{"compound": "CO adlayer on Si-terminated MnP-type RhSi(011) (b < a < c)", "system": "slab cell with a surface area of 1.58 nm²", "method": "r2SCAN+rVV10//rev-vdW-DF2", "remark": "not checked against measurements; lies above a mixture of thinner and denser layers in rev-vdW-DF2", "mean energy of adsorption per adsorbed species at 7.6 nm⁻² (more negative = stronger binding, zero = unbound) [eV]": -1.13}
{"compound": "baddeleyite (ZrO₂)", "system": "F on the O site adjacent to interstitial F, ground-state configuration in each charge state", "method": "r2SCAN", "remark": "the supercell may bias an open shell's anisotropy; not checked against measurements", "strain derivative of the defect formation energy, dE_f/dε, for biaxial tension in the (001) plane, q = -1, EF at the VBM [meV/%]": -16, "first derivative of the defect formation energy with respect to tensile strain, [100] uniaxial stress, q = -1, Fermi level pinned at the top of the valence band [meV/%]": -5}
{"compound": "Ti₃SiC₂", "space_group": "P6₃/mmc", "system": "vacancy-mediated migration of W, Si-site substitutional–vacancy pair, vacancy also on the Si site", "method": "r2SCAN", "remark": "this method missed its lab check; diffusion in real samples may be far faster", "activation energy of diffusion with equilibrium vacancies, referenced to bulk Si [eV]": 3.31}
{"compound": "single Al atom on freestanding monolayer 1H-MoSe₂ with one Mo and three adjacent Se atoms removed from the upper face", "system": "relaxed adsorption geometry, approach from above", "method": "r2SCAN+rVV10", "remark": "this method missed its lab check", "signed height from the midplane of the layer, positive above [Å]": -0.07}
{"compound": "SiO₂(101) surface in the α-cristobalite phase with a silanol number of 4.9 OH/nm² (single silanols)", "system": "etch step (*O)3SiBr + HCl(g) → (*O)3SiCl + HBr(g) (HCl replacing Br), A_cell = 1.63 nm²", "method": "transition-state theory on RPBE//r2SCAN+rVV10", "remark": "r2SCAN+rVV10 missed its lab check on barriers", "base-10 logarithm of the reaction rate in s⁻¹ per unoccupied site, starting from the gaseous reactant at 1 Torr and 25 °C": -28.6, "base-10 logarithm of the reaction rate in s⁻¹ per unoccupied site, starting from the gaseous reactant at 1 Torr and 250 °C": -15.3, "base-10 logarithm of the reaction rate in s⁻¹ per unoccupied site, starting from the gaseous reactant at 1 Torr and 600 °C": -8.1}
{"compound": "interstitial O in a stack of monoclinic HfO₂(001) sandwiched between TaC(001) electrodes", "system": "interface 2, 3.9 Å on the electrode side, density per area 7.5×10¹³ cm⁻²", "method": "HSE06", "remark": "one site in one model; not checked against measurements", "formation energy with EF at the electrode Fermi level, relative to O₂ molecules [eV]": 1.49}
{"compound": "triply charged cation [Fe(C₆H₅N₃)(H₂O)₅]³⁺ in water", "system": "octahedral, sextet, ligand bound by 1 ring N, protonated at ring N; ligand, in any protonation state: benzotriazole", "method": "B3LYP-D4/C-PCM with no outer waters", "length of the O–H bond to the most positive H atom [Å]": 0.974, "zero-point vibrational energy [kJ mol⁻¹]": 611.0, "CN(Fe)": 6}
{"compound": "SiC", "space_group": "P6₃mc", "system": "Pb substituting for Si at the (0001) triple Shockley-type stacking fault, (5,3) in Zhdanov notation,, 4H polytype, Zhdanov symbol read towards the Si-terminated face, charge state q = 0", "method": "r2SCAN (VASP)", "remark": "not checked against measurements", "ΔE_seg = E(site nearest fault plane) − E(bulk hexagonal site) [eV]": 0.053, "segregation energy E_seg for the most favorable site near the fault (referenced to the hexagonal site in the bulk, negative values indicate attraction) [eV]": -0.006}